DFT results

formula & theory & remark & result \\
\hline
Cu adatom on a free-standing h-BN monolayer with a 21.8° 5-7 grain boundary with N-N bonds & rev-vdW-DF2 on r2SCAN+rVV10 geometries & not checked against measurements & barrier to pass through the sheet from where it lands (from above) 1.86 eV; barrier to pass through the sheet from where it lands (from below) 1.97 eV \\
Na/1H-WS2 free-standing monolayer with a four-S vacancy cluster made of two adjacent empty columns (one Na atom) & RPBE on r2SCAN+rVV10 geometries & not checked against measurements & barrier to pass through the sheet from where it lands 5.12 eV \\
one Sr atom on ideal, vacancy-free freestanding monolayer graphene & rev-vdW-DF2 on r2SCAN+rVV10 geometries & not checked against measurements; assumes that the spin changes freely & barrier to pass through the sheet from where it lands 12.53 eV \\
one V atom on free-standing pristine monolayer GaSe & RPBE on r2SCAN+rVV10 geometries & not checked against measurements; a trap on the path costs more to leave; the highest hop lies on one face, not in the crossing & barrier to pass through the sheet from where it lands 0.02 eV \\
single Rh atom on unsupported 1H-phase MoSe2 monolayer with one substitutional O at an upper-face Se site & rev-vdW-DF2 on r2SCAN+rVV10 geometries & not checked against measurements & barrier to pass through the sheet from where it lands (from above) 1.57 eV; barrier to pass through the sheet from where it lands (from below) 1.82 eV \\
single Li atom on freestanding InSe monolayer with one Se vacancy in the top Se layer & r2SCAN+rVV10 & not checked against measurements & barrier to pass through the sheet from where it lands (from above) 1.18 eV; barrier to pass through the sheet from where it lands (from below) 1.22 eV \\
one Al atom on free-standing monolayer 1H-MoSe2 with two Se vacancies, one in each face and as close as they can be & HSE06+rVV10 on r2SCAN+rVV10 geometries & not checked against measurements & barrier to pass through the sheet from where it lands 1.27 eV; barrier to pass through the sheet from its deepest site 1.49 eV \\
one Ir atom on a free-standing 1H-WSe2 monolayer with a top-bottom Se vacancy pair at the closest possible separation & RPBE on r2SCAN+rVV10 geometries & not checked against measurements; leaving the opening costs more & barrier to pass through the sheet from where it lands 1.08 eV \\